First-principles data

## AlNTi2 (space group P6_3/mmc), F bound to the Al vacancy, nearest neighbors of F: 3 Ti
r²SCAN results
lowest of the three local vibrational mode energies of F (host atoms fixed): 42 meV
energy quantum of the second-highest of the three localised fluorine vibrations with the host held fixed: 42 meV
highest of the three localised-mode energies of fluorine (frozen host): 46 meV